When the recoil ejection of Hf from the surface of amorphous HfO2 with 2 Cl substituted for each O at 0.8 per nm², from the bare surface (kick along the outward normal to the Hf atom, which has 5 Hf-O and 1 Hf-Cl bonds to the surface and lies 1.50 Å below the highest atom, 1.19 nm² cell at 0 K, one trajectory after a recoil of 18.69 eV, the departing fragment being the kicked atoms with any ligands that hung on them, less any that have broken away) is calculated with r2SCAN molecular dynamics (remark: a learned potential made the glass), the local magnetic moment of the ejected fragment (atomic spheres) at 113.92 fs is 0.00 μB, the local magnetic moment of the ejected fragment (atomic spheres) at 150.38 fs is 0.00 μB, the local magnetic moment of the ejected fragment (atomic spheres) at 183.37 fs is 0.00 μB, the local magnetic moment of the ejected fragment (atomic spheres) at 226.39 fs is 0.00 μB and the local magnetic moment of the ejected fragment (atomic spheres) at 286.26 fs is 0.04 μB.